DFT results

Mo2SSeTe2, sheet by HSE12 (remark: doubtful) → VBM depth below vacuum 5.71 eV
orthorhombic BeN2Si (Pna2_1, orthorhombic), (100) face, 10.0 Å film by HSE06 → VBM depth below vacuum 6.50 eV
CdCl2F2Rb2 (I4/mmm, tetragonal), (100) face, 6.9 Å film by LDA → VBM depth below vacuum 5.86 eV
Be2CdSe3 (Fdd2, orthorhombic), (010) face, 5.8 Å film by HLE17 → VBM depth below vacuum 6.97 eV
AlBN2 (Pc, monoclinic), (010) face, 11.3 Å film by LDA → VBM depth below vacuum 5.30 eV
Mo4S4Se6W (Cm, monoclinic), freestanding sheet, 2 layers by r2SCAN+D3(BJ) (remark: doubtful) → VBM depth below vacuum 5.60 eV
CsNbTe4Tl2 (I-42m, tetragonal), (001) face, 18.0 Å film by r2SCAN → VBM depth below vacuum 5.50 eV
CaHPZn (P6_3mc, hexagonal), (11-20) face, 6.0 Å film by HISS → VBM depth below vacuum 4.99 eV